Compound; Space group; Case; Theory; Remark; Result
SiN:H (Si-rich, amorphous, H content 13 at.%, model Si52N56H16); -; one H2O molecule, most favorable site in one cell, center to nearest glass atom 2.38 Å before insertion, shortest contact after insertion 2.06 Å for H–N; rev-vdW-DF2 on r2SCAN+rVV10 geometries; "not checked against measurements; the glass is a bond-switching model; for the intact gas, which may also react with the glass"; incorporation energy E_inc (free-gas reference, negative means bound) -0.43 eV
amorphous mixed oxide of indium, gallium and zinc in the atomic proportions 5:1:6; -; "Zn atom (bonded to 4 O; 3.81 Å from the defect) at an O vacancy (charge +2; the missing O was bonded to 4 In; nearest metals In at 1.7 Å, In at 2.1 Å, In at 2.3 Å, In at 2.5 Å and Zn at 3.2 Å)"; HSE06 on r2SCAN geometries; "such values missed their lab check; a learned potential made the glass; includes a lasting rearrangement of the glass"; ⁶⁷Zn quadrupole coupling constant (C_Q) -33.0 MHz
aqueous conversion of [MoO2F2(OH)2]³⁻ (distorted octahedral, doublet) to [MoO3F2]³⁻ (trigonal bipyramidal, doublet); -; water gained or lost referenced to the liquid; r2SCAN-D4/SMD//B3LYP-D4 with no outer waters; not checked against measurements; standard free energy change ΔG° at 25 °C 24.7 kJ/mol
hydroxylated α-Al2O3(0001) surface with 15.3 bridging OH groups per nm²; -; gain peak (mostly the antisymmetric C-H stretch of CH3 bonded to Si) in the infrared difference spectrum (after less before, reacting groups only, field normal to the surface, 20 cm-1 line width) of the step O-H* + SiMe3(NMe2) → O-SiMe3* + HNMe2, 1.4 nm² supercell; r2SCAN+rVV10; "not checked against measurements; the product may have lower forms"; ΔI_IR gained per cell (equal-height single line) 22 km/mol
missing gallium atom with 3 added H near the interface of amorphous Al2O3 on amorphous InGaZnO4; -; in the amorphous InGaZnO4, 0.4 Å away from interface 1; DFT-HSE06; one site in one model; "M_tot (spin) for charge state +4 2 μ_B; largest Hirshfeld-projected spin on any one atom, an O atom, charge state +4 0.95 μ_B"
amorphous InGaZnO4 with 6.9 OH per nm²; -; (dimethylamino)trimethylsilane adsorbed, 1.16 nm² cell, gas at 10 Pa; transition-state theory on r2SCAN+rVV10; "not checked against measurements; one patch of a glass that a learned potential made; the slab has a lower form"; common logarithm of the fraction of sites occupied by the intact molecule at equilibrium at 250 °C, disregarding reactions -6.0
(11-20)-oriented α-AlF3; -; reaction Al* + F* + HCl(g) → AlCl* + HF(g) at a top Al atom (originally bonded to 5 F), surface unit cell of 1.39 nm²; ωB97M-V//r2SCAN+rVV10; not checked against measurements; reaction energy of the ligand uptake step 0.24 eV
a-SiO2 surface with OH coverage of 4.1 nm⁻²; -; "etch step (*O)SiF3 + PF3(g) → *OPF2 + SiF4(g) (PF3 breaking the last Si-O back bond; once the site has reacted with 2 HF), reacting Si initially has nearest neighbors F at 1.56, 1.57 and 1.57 Å and O at 1.60 Å and loses its bond to the one at 1.60 Å, 1.45 nm² cell"; HSE06-D3(BJ)//r2SCAN+rVV10 with a CCSD(T) cluster correction; "r2SCAN+rVV10 missed its lab check on barriers; a higher saddle may lie on the way; one patch of a glass that a learned potential made; one site of one small amorphous model; the surface is metastable, as it has a lower form"; "E_act (adsorbed reactants → TS) 1.99 eV; E_TS (relative to separated reactants) 1.68 eV; reverse activation energy relative to the adsorbed products 1.56 eV; effective barrier (largest energy rise from an earlier to a later state along the pathway, including desorption) 1.99 eV"
fcc Rh(100) capped with a thin melt-quenched SiO2 layer; -; surface cell of 116 Å², layer of 39 atoms/nm², ensemble average over 2 samples; LAK + Boltzmann transport; "the same calculation in r2SCAN missed its lab check; a learned potential made the layer"; "1 - p (0 for a specular surface) 0.864; surface-scattering contribution to the resistivity–thickness product per surface, thick-film limit 5.70 μΩ cm nm"
Mo; Im-3m; -; RPBE on rescaled r2SCAN geometries; -; bulk density of states at the Fermi energy 0.602 states/(eV atom)
the gas-phase reaction SiMe3(OEt) → SiHMe3 + MeCHO; -; -; transition-state theory on CCSD(T)//PBE0-D3(BJ); not checked against measurements; "log10 k∞ (s⁻¹) at 200 °C -21.0; log10 k∞ (s⁻¹) at 300 °C -15.0; log10 k∞ (s⁻¹) at 400 °C -10.8"
(111)-oriented bixbyite Y2O3 with a bare surface; -; "surface Y atom (bonded to 5 O; 0.8 Å below the surface's top heavy atom; one of 12 alike)"; HSE06 ΔSCF on r2SCAN+rVV10 geometries; "its lab check passed, but had no case like this; less sure for a transition metal in a compound"; Y 3d5/2 core-level shift with respect to the substrate line 0.05 eV
C11b WSi2 (212) twin boundary; -; -; PBEsol + SOC + Landauer transport; "the same calculation in r2SCAN missed its lab check on pure metals' clean boundaries; sensitive to the cell, as the crystal has few channels"; "resistance–area product (RA) 14.1 fΩ m²; electron reflection coefficient R (mean) 67.6 %; areal Landauer conductance 0.04777 ×10¹⁵ S/m²"
gas-phase dissociative ionization e⁻ + HfCp2H2 → HfCpH2 + Cp⁺ + 2 e⁻; -; -; r2SCAN-D4//ωB97X-D3(BJ); not checked against measurements; thermodynamic energy threshold E_thr at 0 K 12.92 eV
NbNiAs; Pnma; r2SCAN structure, axes b < a < c; PBEsol + Boltzmann transport with a constant mean free path; the same calculation in r2SCAN missed its lab check; "apparent charge-carrier density from the modulus of the mean Hall constant at 295 K 0.473 ×10²² cm⁻³; Hall mobility μ_H at 295 K per nanometer of mean free path 2.86 cm2/V·s"
AlN (wurtzite), B content 12.5% and Y content 12.5% of cation sites; -; fully relaxed, single Al36B6Y6N48 SQS; r2SCAN+rVV10; -; "mean Z* of Al normal to the c axis 2.59 e; mean Z*_33 of Al (3 ∥ c) 2.72 e; mean Z* of Y normal to the c axis 3.33 e; mean Z*_33 of Y (3 ∥ c) 3.40 e; mean Z* of B normal to the c axis 2.23 e; mean Z*_33 of B (3 ∥ c) 2.44 e"
interstitial O in non-crystalline In-Ga oxide of metal ratio In:Ga = 1:1; -; ε_F at the CBM, chemical potential from ½O2, site with a peroxo group for q = 0, binding Ga (1.90 Å) and In (2.43 Å) through one O, and two In (2.12, 2.14 Å) through the other; DFT-r2SCAN; "a learned potential made the glass; not checked against measurements, and a related check on crystals missed; a single hole may be bound too weakly; one site in one model"; formation energy at charge -1 0.45 eV
elementary step CH2CCHCH* + O* → CHCHCCH* + OH* on Ru(10-15); -; -; optB88-vdW//rev-vdW-DF2; not checked against measurements; energy of reaction with all species adsorbed separately 0.18 eV
nickel monoaluminide; Pm-3m; tensile loading in the [100] direction, uniaxial stress state; DFT-r2SCAN; past the first instability in r2SCAN; "volumetric strain at a tensile strain of 40% 11.8 %; volumetric strain at a tensile strain of 42.5% 13.4 %; volumetric strain at a tensile strain of 45% 15.1 %; volumetric strain at a tensile strain of 47.5% 16.7 %; volumetric strain at a tensile strain of 50% 18.4 %; volumetric strain at a tensile strain of 52.5% 20.1 %"
the gas-phase reaction PhEt → cyclo[C(CHCH3)CHCHCHCHCH] + H; -; PhEt: ethylbenzene; CCSD(T)//PBE0-D3(BJ); not checked against measurements; reaction enthalpy Δ_rH at T = 298 K 367.6 kJ/mol
amorphous WO3 with 4.1 OH per nm² (a model of tungsten's native oxide); -; "reaction BuPO3H2 → O2P(OH)Bu* + H* (by O-H scission; BuPO3H2 = butylphosphonic acid), 1.46 nm² cell"; optB88-vdW//r2SCAN+rVV10; "r2SCAN+rVV10 missed its lab check on barriers; a lower path may exist; one patch of a glass that a learned potential made"; "surface reaction barrier starting from the adsorbed state 0.48 eV; apparent activation energy relative to the separated reactants -1.26 eV"
step NH3* + I* → NH2* + HI* on Al3Ta(110) with Al termination; -; -; optB88-vdW//rev-vdW-DF2; not checked against measurements; energy of reaction with all species adsorbed separately 1.07 eV
indium gallium oxide (amorphous, 3 In per 1 Ga); -; "metal with a share of the trapped electrons at an O vacancy holding one H (charge -1; with two electrons trapped on metals)"; DFT-r2SCAN; "such values missed their lab check; a learned potential made the glass; most sites may ionize in a larger cell; most sites are probably less stable than at charge +1"; "⁷¹Ga QCC magnitude (C_Q), avg. of 6 sites where the metal is Ga 25.0 MHz; lower end of the range of unsigned ⁷¹Ga quadrupole couplings C_Q at 6 such gallium sites 14.0 MHz; maximum magnitude of C_Q(⁷¹Ga) over 6 such Ga sites 35.8 MHz; 1σ variability of the ⁷¹Ga QCC magnitude (C_Q) among 6 Ga sites 7.9 MHz"
clean (001) surface of germanium with 2×1 periodicity; -; "reaction C2H4(g) → C2H4* (addition to dangling bonds; one C atom bonds to each site) at the two atoms of one dimer (bare Ge and bare Ge), surface cell area 2.56 nm²"; r2SCAN+rVV10; -; "distance between C and Ge at the transition state, the shorter of two bonds the reaction forms 2.19 Å; TS bond distance C-Ge, longer of the two bonds formed in the reaction 2.79 Å; lower bound on ν‡ (imaginary mode, absolute value) 156 cm⁻¹"
AlH2F/CoAl(110) with mixed Al/Co termination; -; -; optB88-vdW//rev-vdW-DF2; the same calculation in rev-vdW-DF2 missed its lab check; "adsorption energy (negative values indicate binding) -3.25 eV; E_f [reference phases: Al(s), HF(g), H2(g)] -3.92 eV"
Hf–O bond cleavage in Hf(OH)3-OHf(OH)3 (a cluster model of HfO2) by HF2⁻ in aqueous solution; -; 3 extra explicit H2O, [etchant] = 1 M, incoming ligand coordinates to the metal first; LC-ωPBE-D3(BJ)/SMD//B3LYP-D4; "this method missed its lab check; the metal has fewer neighbors than in many solids, so may react far more easily than its film; the metal may hold too few waters; ωB97M-V's barriers on metals are below measured ones; forms with a further bridge, which can be much lower, were left out"; "Gibbs energy of activation at 25 °C taken as the largest increase from the reactants or any preceding minimum 49.0 kJ/mol; lg(k/s⁻¹) per bond from Eyring theory at 25 °C and c(etchant) = 1 mol/L 4.2"
elemental silicon; -; substitutional Nb, most favourable atomic arrangement for each defect charge; DD-r2SCAN; -; "relaxation volume ΔV_rel of the +1 charge state, Fermi energy at the valence band edge 0.8 Å³; V_rel (q = +1, E_F = CBM) -2.0 Å³; rate of change of the formation energy with equibiaxial tensile strain in (001), charge +1, Fermi level at the top of the valence band -6 meV/%; lowest slope of formation energy vs. tensile strain among defect orientations, uniaxial stress along [110], charge +1, Fermi level at the valence band maximum -61 meV/%; formation energy change per unit tensile strain under [110] uniaxial stress, highest value over orientations, q = +1, E_F at the valence band maximum 55 meV/%"
isolated slab with 6 metal-atom layers built from bulk ferroelectric Pca21 Hf0.5Zr0.5O2 in the (010) orientation; -; P ∥ c, alternating Hf/Zr planes, ε_biaxial = +1.5%, clean; r2SCAN on r2SCAN+rVV10 geometries; "not checked against measurements; it may have no barrier to the lower form; only metastable"; "surface energy σ (mean of both faces, relative to the equally strained crystal) 1.88 J/m^2; excess energy over the strain-free bulk monoclinic polymorph (P21/c) 602.4 meV per cation; absolute electrostatic potential energy difference between the vacuum regions on either side of the slab 0.00 eV"
InP (F-43m) with Cd replacing 3.12% of the In atoms (6.1×10²⁰ cm⁻³); -; periodic impurity array (q = 0), undoped r2SCAN+rVV10 latt. params., w/o SOC; TASK on r2SCAN geometries; not checked against measurements; "shift of the valence band maximum on doping, referenced to the host atomic cores 0.086 eV; band-unfolding weight of the VBM state 97 %; Cd character of the VBM 2.3 %; doping-induced conduction band edge shift (aligned at the host cores) 0.061 eV; conduction-band-edge spectral weight after doping 98 %; Cd-projected weight of the conduction-band edge 0.6 %"
N dangling-bond defect (two Si back bonds) near the nitrogen-incorporated SiO2/Si(110) interface; -; 0.3 Å into the amorphous SiO2 from interface 2, total charge +1, reaction: N-H + H in a bond of the channel → bare N + H2; HISS; "one path at one site in one model; the atom ends bonded to another, not bare; not checked against measurements"; reaction energy ΔE_r (E_FS − E_IS) 0.67 eV
gaseous MoF2(OH); -; name: difluoro(hydroxo)molybdenum; ωB97M-V//ωB97X-D3(BJ); a ground state's spin is unsure; energy change of the anion on relaxation from the neutral geometry -0.12 eV
AlN (wurtzite), Ga content 4.17% and Lu content 4.17% of cation sites; -; no applied stress, one SQS realization with cell contents Al44Ga2Lu2N48, uniformly poled (one domain); DFT-r2SCAN; not checked against measurements; "elastic tensor component C11 383 GPa; elastic tensor component C12 138 GPa; elastic tensor component C13 110 GPa; elastic tensor component C33 360 GPa; elastic tensor component C44 115 GPa"